DFT results

* TiN(111), with a full layer of O in the places of the next N, and H on one O in three, carrying the product of O-H* + Ru(EtCp)(NC4H4) → O-Ru(EtCp)* + pyrrole, reaction Ru(EtCp)* + H2 → RuH(EtCp)* + H* (with that H on an atom that held the fragment), 0.93 nm² cell: optB88-vdW//r²SCAN+rVV10 (remark: not checked against measurements; the precursor's own reaction is doubtful) activation barrier from the adsorbed state 0.68 eV, energy of the transition state with respect to the separated reactants 0.54 eV, ΔE_rxn (separated reactants → adsorbed products) 0.44 eV